| crystal | symmetry | theory | result |
|---|---|---|---|
| PdPtS2 | Pmna | r²SCAN | mean phonon frequency 242 cm-1; Debye temperature of the mean phonon frequency 465 K; widest phonon gap 86 cm-1; zero point energy 45.1 meV/atom; isochoric specific heat at 298 K 0.238 J/(g K) |
| cubic MnAg6GeS8 | F-43m | r²SCAN | mean phonon frequency (Ag) 75 cm-1; mean phonon frequency (Mn) 229 cm-1; mean phonon frequency (Ge) 195 cm-1; mean phonon frequency (S) 232 cm-1 |
| rhombohedral YLa3O6 | R-3 | r²SCAN | mean phonon frequency (La) 142 cm-1; mean phonon frequency (Y) 192 cm-1; mean phonon frequency (O) 344 cm-1 |
| Ba3FeRhO6 | R-3c | r2SCAN+U | mean phonon frequency (Ba) 111 cm-1; mean phonon frequency (Fe) 226 cm-1; mean phonon frequency (Rh) 247 cm-1; mean phonon frequency (O) 373 cm-1 |
| orthorhombic MgSrBaS3 | Pnma | r2SCAN+rVV10 | mean phonon frequency (Ba) 92 cm-1; mean phonon frequency (Sr) 109 cm-1; mean phonon frequency (Mg) 280 cm-1; mean phonon frequency (S) 207 cm-1 |
| monoclinic Fe3O10P2 | P21/c | r2SCAN+U | mean phonon frequency (Fe) 260 cm-1; mean phonon frequency (P) 634 cm-1; mean phonon frequency (O) 486 cm-1 |
| tetragonal Sn2ZnCdAs4 | I-4 | r2SCAN+rVV10 | mean phonon frequency 150 cm-1; Debye temperature of the mean phonon frequency 288 K; widest phonon gap 0 cm-1; zero point energy 27.9 meV/atom; isochoric specific heat at 298 K 0.265 J/(g K) |
| orthorhombic SrB2S4 | Cccm | r²SCAN | mean phonon frequency (Sr) 108 cm-1; mean phonon frequency (B) 598 cm-1; mean phonon frequency (S) 278 cm-1 |
| perovskite RhSmO3 | - | r²SCAN | mean phonon frequency (Sm) 138 cm-1; mean phonon frequency (Rh) 240 cm-1; mean phonon frequency (O) 438 cm-1 |
| tetragonal C12H16AgBF4N4O2 | P-4 | r2SCAN+rVV10 | mean phonon frequency (Ag) 69 cm-1; mean phonon frequency (B) 904 cm-1; mean phonon frequency (C) 810 cm-1; mean phonon frequency (O) 532 cm-1; mean phonon frequency (N) 532 cm-1; mean phonon frequency (H) 1689 cm-1 |
| SrCa2Te3 | Immm | r2SCAN+rVV10 | mean phonon frequency (Sr) 114 cm-1; mean phonon frequency (Ca) 153 cm-1; mean phonon frequency (Te) 92 cm-1 |
| tetragonal ZnCa3ON2 | P4/mmm | r²SCAN | mean phonon frequency (Ca) 223 cm-1; mean phonon frequency (Zn) 186 cm-1; mean phonon frequency (O) 325 cm-1; mean phonon frequency (N) 433 cm-1 |
| tetragonal MoTaO4 | I41md | r2SCAN+U | mean phonon frequency (Ta) 161 cm-1; mean phonon frequency (Mo) 232 cm-1; mean phonon frequency (O) 437 cm-1 |
| Sn4TeS3 | Pm | r2SCAN+rVV10 | mean phonon frequency (Sn) 91 cm-1; mean phonon frequency (Te) 100 cm-1; mean phonon frequency (S) 199 cm-1 |
| VF4 | P21/c | r2SCAN+U+rVV10 | mean phonon frequency (V) 348 cm-1; mean phonon frequency (F) 323 cm-1 |
| rhombohedral Ta3TiO6 | R-3 | r2SCAN+U | mean phonon frequency (Ti) 306 cm-1; mean phonon frequency (Ta) 183 cm-1; mean phonon frequency (O) 449 cm-1 |